Fe2Pd8Co [C2/m] by r2SCAN meta-GGA -> ⟨d_NN⟩ (Co site, 12-fold coordination) 2.743 angstrom
Co4PtNi5 [C2/m, No. 12] by DFT (PBEsol) -> ⟨d_NN⟩ (Co site, 12-fold coordination) 2.487 angstrom
Co5Ni7 [C2/m, No. 12] by DFT (PBEsol) -> ⟨d_NN⟩ (Co site, 12-fold coordination) 2.447 angstrom